First-principles data

HfGdO2N [Pnma, no. 62], (001) surface by DFT (r2SCAN) => surface formation energy 1.31 J m-2
Cd3Hg7CuGdTe4Se8 [P1, no. 1], (100) surface by r2SCAN+rVV10 => surface formation energy 0.26 J m-2
YbSr3O4 [Pm-3m, no. 221], (211) surface by DFT (r2SCAN) => surface formation energy 1.10 J m-2
ZrCuSn [P63/mmc], (10-13) surface by DFT (r2SCAN) => surface formation energy 1.42 J m-2